Q: What does rev-vdW-DF2 give for the loss of one H atom from adsorbed CH2CHCH2 to the Ir(111) surface, leaving CH2CCH2* and H* (remark: this method missed its lab check)?
A: The transition-state energy relative to the adsorbed reactant is 0.40 eV.

Task: estimate the RPBE//rev-vdW-DF2 result for the loss of one Br atom from adsorbed MoOBr2 to the Mo(110) surface, leaving MoOBr* and Br*.
Answer: transition-state energy relative to the adsorbed reactant 0.08 eV

Task: estimate the optB88-vdW//rev-vdW-DF2 result for Co(CO)2* dissociation to Co(CO)* + CO* on CoSi2(111)-Si (remark: the same calculation in rev-vdW-DF2 missed its lab check).
Answer: transition-state energy relative to the adsorbed reactant 0.04 eV

Task: estimate the r2SCAN+rVV10//rev-vdW-DF2 result for H abstraction from adsorbed AlH3(N(CH3)3), giving AlH2(N(CH3)3)* + H*, on Cu(111) (remark: the same calculation in rev-vdW-DF2 missed its lab check; it probably has a faster way to split).
Answer: transition-state energy relative to the adsorbed reactant 0.06 eV and saddle-point energy with respect to the gaseous reactant -1.94 eV

Q: What does r2SCAN+rVV10//rev-vdW-DF2 give for the elementary step *AlH(N(CH3)3) → *Al(N(CH3)3) + *H on the Al/Rh termination of RhAl(110) (remark: the same calculation in rev-vdW-DF2 missed its lab check)?
A: The transition-state energy relative to the adsorbed reactant is 0.04 eV.

Task: estimate the RPBE//rev-vdW-DF2 result for the reaction Ru(C6H6)(chd)* → Ru(cyclo[CCHCHCHCHCH])(chd)* + H* on Ru(0001) precovered with 2.5 CN per nm² (1.59 nm² cell, chd: 1,3-cyclohexadiene).
Answer: transition-state energy relative to the adsorbed reactant 0.68 eV and transition-state energy relative to the separately adsorbed products 2.55 eV

Q: What does rev-vdW-DF2 give for cyclo[C(CH2CH3)(SiCl)CHCHCHCH]* → EtCp* + SiCl* on Ni/Si-terminated NiSi(111) (remark: this method missed its lab check; the surface itself rearranges)?
A: The transition-state energy relative to the adsorbed reactant is 0.65 eV.

Task: estimate the rev-vdW-DF2 result for SiFN(CH3)2(a) → N(CH3)2(a) + SiF(a), CoSi(100), Co/Si termination (remark: this method missed its lab check).
Answer: transition-state energy relative to the adsorbed reactant 1.04 eV

Q: What does r2SCAN+rVV10//rev-vdW-DF2 give for the loss of one H atom from adsorbed CCHCHCCHCHCH2CO to the Rh(211) surface, leaving CCHCHCCHCHCHCO* and H* (remark: the same calculation in rev-vdW-DF2 missed its lab check; the slab's lower magnetic state isn't used)?
A: The transition-state energy relative to the adsorbed reactant is 0.73 eV.

Task: estimate the optB88-vdW//rev-vdW-DF2 result for CH3CH2C* → CH3CHC* + H* on the Si-terminated Mo3Si(110) surface (remark: the same calculation in rev-vdW-DF2 missed its lab check).
Answer: transition-state energy relative to the adsorbed reactant 0.53 eV

Task: estimate the RPBE//rev-vdW-DF2 result for the reaction Al(N(CH3)2)3Cl* → Al(N(CH3)2)2Cl* + N(CH3)2* on Al/Co-terminated CoAl(110) (remark: the program warned about an electronic state).
Answer: transition-state energy relative to the adsorbed reactant 0.52 eV

Task: estimate the RPBE//rev-vdW-DF2 result for HCHO* dissociation to CH2* + O* on Si-terminated PtSi(011) (cell axes ordered b < a < c).
Answer: transition-state energy relative to the adsorbed reactant 1.08 eV and saddle-point energy with respect to the gaseous reactant -0.44 eV